DFT results

Task: estimate the r²SCAN+rVV10 result for C6H11NO4 (C2).
Answer: number of 2p electrons per nitrogen atom in filled states 3.9 and N 2p-band center vs. VBM (occupied states) -6.69 eV

Task: estimate the r²SCAN+rVV10 shifted to the HSE06 gap result for SrPaCl₆ (R3̄).
Answer: refractive index n (λ → ∞) 1.70, clamped-ion dielectric permittivity ε(∞) 2.87, optical constant n at 589 nm 1.72, birefringence in the long-wavelength limit 0.002, birefringence at 589 nm 0.003 and Abbe number V_d 45

Q: What does r2SCAN meta-GGA give for Y₅PtIn₄ (P4/mmm)?
A: The cell volume per atom is 25.4 Å3/atom.

Q: What does HSE06+SOC give for Cu₂ZnSnSe₄ (CZTSe) (I4̄2m)?
A: The minimum electron effective mass m*_e,min over all directions is 0.096 m₀, the m_e* (heaviest direction) is 0.097 m₀, the conduction-band density-of-states effective mass is 0.086 m₀, the effective conduction band density of states (300 K) is 6.4e+17 cm^-3, the effective hole mass is 0.67 m₀ and the hole effective mass along the lightest direction is 0.64 m₀.